Relaxed structures from a DFT study of the reaction O-H* + AlCl3 → O-AlCl2* + HCl (first ligand exchange) on hydroxylated bixbyite In2O3(111), with 3.4 bridging OH per nm²

They can include metastable forms and reference structures, such as a clean host or a free molecule. Learned potentials proposed many of the starting structures, and made any amorphous part.

A slab (AlCl2H11In48O78), relaxed in r2SCAN+rVV10 with the first 49 atoms held:
140
Lattice="14.3236 0 0 -7.1618 12.4046 0 0 0 25" pbc="T T F"
H 4.276 0.312 6.001
H 11.913 3.546 6
H 5.291 8.563 6
H 0.086 6.326 6.257
H -1.729 9.163 6.256
H 1.632 9.319 6.257
O 4.125 0.157 6.938
O 12.12 3.493 6.937
O 5.232 8.755 6.94
O -0.043 6.332 7.211
O 1.694 9.202 7.211
O -1.659 9.272 7.21
O 3.449 5.996 7.622
O -3.697 6.417 7.621
O 0.241 12.394 7.621
O 8.838 3.029 7.812
O 5.363 3.233 7.812
O 7.277 6.14 7.812
O 10.528 0.131 7.859
O 2.008 3.218 7.858
O 8.942 9.053 7.859
In -1.904 5.331 8.169
In 3.492 8.091 8.17
In -1.595 11.385 8.169
In 3.666 1.933 8.328
In 7.031 1.986 8.265
In 10.812 2.209 8.328
In 9.084 5.096 8.264
In 5.364 5.319 8.264
In 7 8.26 8.328
In -0.003 8.269 8.389
In 1.7 5.216 8.525
In -3.497 8.32 8.525
In 1.79 11.269 8.525
In 0.347 2.245 8.673
In -5.394 10.978 8.673
In 5.04 11.583 8.672
O 1.87 0.644 8.817
O 12.826 1.298 8.816
O 6.782 10.46 8.818
O -0.257 4.351 9.133
O 3.517 10.007 9.134
O -3.268 10.448 9.133
O 5.279 0.783 9.196
O 11.002 4.181 9.196
O 5.197 7.437 9.195
O -1.653 7.294 9.305
O 1.667 7.327 9.305
O -0.021 10.185 9.306
O 7.277 2.258 10.342
O 5.419 4.938 10.343
O 8.712 5.206 10.323
O 10.535 1.844 10.515
O 7.46 8.226 10.514
O 3.478 2.357 10.561
O 1.945 4.87 10.724
O -3.904 8.276 10.676
O 1.952 11.638 10.688
O -5.555 11.139 10.841
O 5.257 11.639 10.831
O 0.289 2.024 10.851
In 2.052 0.865 11.154
In 5.402 1.302 11.219
In 12.518 1.341 11.173
In 10.494 4.046 11.208
In 5.597 7.079 11.187
In 6.887 10.193 11.167
In -0.029 4.145 11.307
In -3.572 10.324 11.296
In 3.575 10.332 11.312
In 7.14 4.144 11.376
In 1.78 6.925 11.44
In -2.059 7.394 11.448
In 8.745 1.198 11.457
In 8.914 6.987 11.454
In 0.267 10.488 11.457
In 3.806 4.211 11.559
O -0.276 6.274 11.776
O 1.897 9.001 11.787
O -1.598 9.521 11.761
O -3.271 12.376 11.935
O -1.943 3.384 11.96
O 5.201 9.029 11.952
O 6.857 0.053 12.121
O 10.845 5.934 12.121
O 3.776 6.422 12.094
O 5.534 3.081 12.436
O 8.868 3.328 12.367
O 7.019 6.052 12.36
O 12.591 0.903 13.267
O 1.675 0.988 13.31
O 7.193 10.523 13.292
O 9.119 0.826 13.444
O 0.249 3.994 13.474
O 9.046 7.515 13.452
O -3.863 10.157 13.452
O 3.597 10.667 13.462
O 3.301 4.157 13.701
O -1.85 7.616 13.789
O 0.369 10.194 13.774
In -0.355 6.052 13.947
O 1.541 6.938 13.91
In -1.753 9.666 13.95
In 2.112 9.115 13.97
In 5.389 9.478 14.112
In -3.674 12.249 14.076
In 14.282 0.018 14.236
In -1.729 3.036 14.156
In 3.672 6.21 14.215
In 7.327 0.003 14.321
In -3.659 6.352 14.33
In 1.776 2.874 14.35
In 8.967 2.963 14.444
In 7.358 6.356 14.432
In 10.821 0.174 14.455
In 8.766 9.326 14.477
In 5.333 3.251 14.558
O -2.007 5.062 14.762
O 5.535 5.354 14.803
O 3.814 8.214 14.785
O -1.772 11.579 14.75
O 7.086 2.122 14.866
O 8.978 5.064 14.865
O 3.866 1.707 15.035
O 10.844 2.259 15.033
O 6.932 8.346 15.026
O -5.472 11.423 15.345
O -0.332 1.83 15.35
O 5.428 11.412 15.383
O -4.092 8.134 15.671
O 1.915 11.851 15.663
H 0.235 2.141 16.098
H 5.529 11.348 16.339
H -5.283 11.609 16.283
O 1.823 2.873 16.395
H -4.103 8.07 16.631
H 1.855 11.99 16.613
Al 3.299 2.059 16.703
Cl 4.921 3.365 17.344
Cl 3.129 0.262 17.881
